{"formula": "gaseous MoCp2H", "case": "name: bis(cyclopentadienyl)hydridomolybdenum", "xc": "G0W0@ωB97X-D3(BJ)//ωB97X-D3(BJ)", "remark": "not checked against measurements", "ionisation energy of occupied level 7, counted from the highest, degenerate levels grouped [eV]": 9.7, "ionisation energy of occupied level 8, counted from the highest, degenerate levels grouped [eV]": 9.8, "ionisation energy of occupied level 9, counted from the highest, degenerate levels grouped [eV]": 12.3, "ionisation energy of occupied level 10, counted from the highest, degenerate levels grouped [eV]": 13.1, "ionisation energy of occupied level 11, counted from the highest, degenerate levels grouped [eV]": 13.7, "ionisation energy of occupied level 12, counted from the highest, degenerate levels grouped [eV]": 13.8}
{"formula": "gaseous ZrH2F2", "case": "name: difluorodihydridozirconium", "xc": "G0W0@ωB97X-D3(BJ)//ωB97X-D3(BJ)", "remark": "not checked against measurements", "ionisation energy of occupied level 7, counted from the highest, degenerate levels grouped [eV]": 38.7, "ionisation energy of occupied level 8, counted from the highest, degenerate levels grouped [eV]": 39.6}
{"formula": "gaseous SnH2Et", "case": "name: ethyldihydridotin", "xc": "G0W0@ωB97X-D3(BJ)//ωB97X-D3(BJ)", "remark": "not checked against measurements", "ionisation energy of occupied level 7, counted from the highest, degenerate levels grouped [eV]": 13.2, "ionisation energy of occupied level 8, counted from the highest, degenerate levels grouped [eV]": 14.4, "ionisation energy of occupied level 9, counted from the highest, degenerate levels grouped [eV]": 15.5, "ionisation energy of occupied level 10, counted from the highest, degenerate levels grouped [eV]": 15.9, "ionisation energy of occupied level 11, counted from the highest, degenerate levels grouped [eV]": 16.4, "ionisation energy of occupied level 12, counted from the highest, degenerate levels grouped [eV]": 20.4}
{"formula": "gaseous Fe(CO)4(CNMe)", "case": "name: tetracarbonyl(methyl isocyanide)iron", "xc": "G0W0@ωB97X-D3(BJ)//ωB97X-D3(BJ)", "remark": "not checked against measurements", "ionisation energy of occupied level 7, counted from the highest, degenerate levels grouped [eV]": 15.2, "ionisation energy of occupied level 8, counted from the highest, degenerate levels grouped [eV]": 15.8, "ionisation energy of occupied level 9, counted from the highest, degenerate levels grouped [eV]": 16.6, "ionisation energy of occupied level 10, counted from the highest, degenerate levels grouped [eV]": 17.0, "ionisation energy of occupied level 11, counted from the highest, degenerate levels grouped [eV]": 18.3, "ionisation energy of occupied level 12, counted from the highest, degenerate levels grouped [eV]": 19.0}